Computed values

* monoclinic ZrO2 in P2_1/c, substitutional Ir on the Zr site, charge +3, spin 2, about C1 symmetry, nucleus: O with 1 Ir at 1.94 Å and 3 Zr at 2.31 to 2.76 Å, 1.94 Å from the atom with the most spin: HSE06 l = 1 component of the spin population in the atom's PAW sphere 0.234 electrons
* monoclinic HfO2 in P2_1/c, defect pair of substitutional S on the O site and F in an interstitial position, charge 0, spin 1/2, on the O site with 3 Hf at a mean 2.08 Å, about C1 symmetry, nucleus: O with 3 Hf at 2.06 to 2.12 Å, 2.48 Å from the atom with the most spin: HSE06 (remark: this charge is never the stable one) l = 1 component of the spin population in the atom's PAW sphere 0.085 electrons
* wurtzite AlN, substitutional Li on the Al site, charge +1, spin 3/2, about C3v symmetry, nucleus: N with 4 Al at 1.87 to 1.94 Å, 3.13 Å from the atom with the most spin: HSE06 l = 1 component of the spin population in the atom's PAW sphere 0.020 electrons